DFT results

| crystal | symmetry | case | method | remark | result |
|---|---|---|---|---|---|
| Ba2SrSi6 | C2/m, #12 | - | DFT (PBEsol) | - | formation energy from the elements -0.43 eV per atom |
| In2Ga3AlN6 | P3m1 | C substituting for N (site 6 of 6), 1 in 24 | DFT (PBEsol) | doubtful | total magnetic moment per cell 0.248 Bohr magnetons; highest spin moment of any atom 0.069 Bohr magnetons |
| TaVO5(010) | P21/m, #11 | t_film = 5.6 Å | vdW-DF-cx | - | VBM depth below vacuum 6.72 eV |
| ordered WSe0.5Te1.5 | Pm, #6 | - | PBE+D3(BJ) | - | DOS near EF (about ±0.4 eV) 0.291 states/eV per atom |
| Li5Mg(11-20) | P-6m2, #187 | t_film = 6.1 Å | DFT (PBEsol) | - | surface energy γ 0.57 J/m^2 |
| B2NP(11-20) | R3m, #160 | t_film = 7.3 Å | HSEsol | - | calculated smallest direct gap 1.771 eV |
| NbSbF | R3m | - | PET-MAD-S 1.6 (machine-learned potential) | - | volume per atom 19.8 Å3/atom |
| Y4MgZnSe8 | I-4m2 | S substituting for Se (next to 1 Mg and 3 Y), 1 in 16 | DFT (PBE) | - | cell parameter a 8.185 Å; c 11.57 Å; mean dopant–neighbour distance over the 4 closest atoms 2.689 Å; per-atom volume change ΔV/V0 -0.866 % |